formula  space group  system  method  result
Ta₂WCN₂  Pm, #6  using the Ta₂NbCN₂ cell parameters  r2SCAN meta-GGA  density of states within about 0.2 eV of the Fermi level 0.136 states/eV per atom; Drude plasma energy (mean over directions) 3.198 eV; resistivity times mean free path, ρλ (mean over directions) 32.21 10⁻¹⁶ Ω m²
HgB2C8N8  P-3m1  +3% biaxial strain in the (0001) plane, other dimensions held  r2SCAN+D3(BJ)  lowest optical phonon at the zone centre (negative if imaginary) 47.37 cm⁻¹